Calculated properties

When a pair made of a silicon-for-germanium substitution and a gallium-for-germanium substitution (Si_Ge–Ga_Ge) in rutile GeO₂ (charge -1, atom: O with 1 Si at 1.75 Å, 1 Ge at 1.87 Å and 1 Ga at 1.95 Å, 1.8 Å from the defect) is calculated with r²SCAN ΔSCF (remark: such values missed their lab check), the O 1s BE shift vs. pristine crystal is -0.70 eV, the initial-state O 1s binding-energy shift with respect to the pristine crystal is -0.95 eV and the final-state term of the O 1s CLS (referenced to the defect-free bulk) is 0.25 eV.

When an O atom (neighbours Ga at 1.86 Å (which has 4 O), In at 2.06 Å (4 O), In at 2.18 Å (6 O)) in amorphous In-Ga-Zn oxide (In:Ga:Zn = 3:1:1) (defect-free, quenched sample 5) is calculated with r²SCAN ΔSCF (remark: not checked against measurements; a learned potential made the glass), the O 1s binding energy relative to the average for oxygen in the defect-free film is 0.07 eV.

When an O atom (neighbours Ga at 1.98 Å (which has 4 O), In at 2.06 Å (6 O), In at 2.09 Å (5 O); 2.55 Å from the defect) at interstitial H (charge -1; as H on metal; nearest metals Zn at 1.6 Å, Ga at 1.7 Å, Ga at 3.5 Å, In at 3.5 Å and In at 3.6 Å) in amorphous 1:1:2 indium-gallium-zinc oxide is calculated with LAK ΔSCF on r²SCAN geometries (remark: not checked against measurements; a learned potential made the glass; usually not the lowest form at this charge; without the cell's charged background, about 0.2 eV higher per unit of positive charge), the O 1s binding energy relative to the average for oxygen in the defect-free film is -0.47 eV.

When an O atom (of a hydroxyl; neighbours Zn at 1.88 Å (which has 4 O), In at 2.13 Å (5 O); H at 1.016 Å; 1.02 Å from the defect) at interstitial H (charge +1; as a hydroxyl; nearest metals Zn at 2.3 Å, In at 2.7 Å, Zn at 2.8 Å, In at 2.9 Å and Zn at 3.0 Å) in amorphous ternary oxide containing indium and zinc in a mole ratio of 1 to 2 is calculated with HSE06 ΔSCF on r²SCAN geometries (remark: a learned potential made the glass; includes a lasting rearrangement of the glass; without the cell's charged background, about 0.2 eV higher per unit of positive charge), the O 1s binding energy relative to the average for oxygen in the defect-free film is 0.97 eV.

When an added O atom (bonded to 1 H at 0.98 Å and 1 Si at 1.64 Å with an angle of 115°; 0.6 Å into the amorphous HfO2 from the interface) at a Si dangling bond (backed by two Si and one O) with added OH (charge 0; 0.4 Å into the amorphous HfO2 from the interface) in a stack of HfO₂/Si(001) stack is calculated with PBEsol ΔSCF on HSE06 geometries (remark: atoms' shifts narrowly missed their lab check; one small model of the interface), the O 1s chemical shift from the average binding energy in the bulk-like region of the amorphous HfO₂ in the absence of the defect is 1.03 eV, the ΔE_init(O 1s) relative to the mean binding energy inside defect-free a-HfO₂ is 0.39 eV and the ΔBE(O 1s), final-state component, w.r.t. avg. BE inside defect-free a-HfO₂ is 0.64 eV.

We ran HSE06 ΔSCF on r²SCAN geometries on a lithium-for-zirconium substitution (Li_Zr) in monoclinic ZrO₂ (charge -1, atom: O with 1 O at 1.49 Å, 1 Li at 2.08 Å and 1 Zr at 2.17 Å, 2.1 Å from the defect) (remark: such values missed their lab check) and found that its O 1s BE shift referenced to the same crystallographic site in the pristine host is 1.74 eV and its O 1s core-level shift with respect to the site-averaged pristine bulk value is 1.49 eV.

We ran PBEsol ΔSCF on r²SCAN+rVV10 geometries on an O atom (bonded to C and Zr; one of 4 alike) of intact adsorbed Zr(OiPr)4 on α-cristobalite SiO₂(101) surface with 4.9 single silanol groups per nm² (coverage = 0.61/nm2) (remark: not checked against measurements; at best metastable, as a reacted form is lower) and found that its core-level O 1s binding-energy shift (relative to O bonded to C and Zr in gaseous Zr(OiPr)4) is -0.16 eV.

When an O atom (in O3Ru; bonded to Ru, and to Si and Ge of the surface; one of 2 alike) of reacted RuO4 (split into ORu (on Ge and Si), 2 × O (on Ge and Si) and O (on Si)) on bare Si0.5Ge0.5(100), with buckled dimers (p(2×2)) (coverage 0.82 per nm²) is calculated with PBEsol ΔSCF on r²SCAN+rVV10 geometries (remark: not checked against measurements; one random arrangement of the alloy; other products may be lower), the O 1s core-electron binding energy shift (ΔCEBE) relative to O bound to Ru in an isolated RuO₄ molecule is -3.96 eV.